DFT results

At the PET-MAD-S 1.6 (machine-learned potential) level, monoclinic Ti3V2N4 [#12] (P = 12 GPa) shows a cell volume per atom of 9.4 Å³ per atom.
At the r²SCAN+rVV10 level, triclinic C10HgMn2O10 [#2] shows a longest O–X distance (X = first-shell neighbor) of 1.148 Å.
At the PBEsol level, Ni2BiSbO8 [Immm] (on the lattice of Fe2BiSbO8) shows a N(E) within ~0.4 eV of EF of 0.405 states/eV per atom and a spin polarization near EF of -3.46 %.
At the PET-OMat-S (machine-learned potential) level, HfTa3Cr4 [P4/mmm] shows a heat of formation of 0.04 eV per atom.
According to r2SCAN, tetragonal U2Cu4Sb5 [#139] has a calculated bandgap of 0.00 eV.
According to PBEsol, monoclinic In5GaAs2Sb4 [#8] has a calculated bandgap of 0.00 eV.
According to WC, La2PdCuO6 [R-3] (+1% biaxial strain in the (0001) plane) has a N(E) within ~0.2 eV of EF of 0.500 states/eV per atom.
According to BEEF-vdW, tetradymite-type Bi2Se2Te (uniaxially strained by +3.6% along [0001]) has a hole effective mass (harmonic mean over directions) of 0.996 m_e, a median optical transition energy E_med of 2.361 eV, an energy difference ΔE with respect to the unstrained lattice of 1.270 meV per atom and a stress along the uniaxial loading direction (positive for tension) of 0.358 GPa.
According to B3LYP, Sr2AuZn2Sb3 [P63/mmc] (at 0.5 GPa) (remark: doubtful) has a calculated minimum vertical band gap of 0.177 eV.
At the PBEsol level, tetragonal ScCrO4 [#141] (ferromagnetic (001) planes stacked antiferromagnetically) shows a N(E) within ~0.4 eV of EF of 0.430 states/eV per atom, a highest spin moment of any atom of 0.770 μ_B and an energy relative to the FM-initialized state of 29.83 meV per Cr atom.
At the PBEsol level, orthorhombic Ga4Al3Sb4As3 [#44] (remark: without LO-TO splitting) shows a maximum zone-center phonon frequency (no LO-TO splitting) of 353 cm-1.
At the optB88-vdW level, tetragonal BaHgSb2 [#129] (remark: doubtful) shows a N(E) within ~0.2 eV of EF of 0.268 states/eV per atom.
According to r2SCAN, tetragonal Pb3Ge7 [#119] has a N(E) within ~0.2 eV of EF of 0.397 states/eV per atom.
According to r2SCAN, trigonal Sn3Zn3Se5Te [#156] has a cell volume per atom of 30.7 Å³ per atom.
At the PBEsol level, Sc5Ag4Si [P4/mmm] shows a calculated bandgap of 0.00 eV.
At the r2SCAN level, CdNbPt2 [P4/mmm] shows a N(E) within ~0.2 eV of EF of 0.389 states/eV per atom and a Fermi-surface average of vF of 6.450 10⁵ m/s.